First-principles data

We ran B2GP-PLYP-D3(BJ)//ωB97X-D3(BJ) on the gas-phase dissociative ionization e⁻ + SiEt(NMe2)2 → SiEt(NMe2)⁺ + NMe2 + 2 e⁻ (remark: not checked against measurements) and found that its thermodynamic threshold (T = 0 K) is 9.62 eV.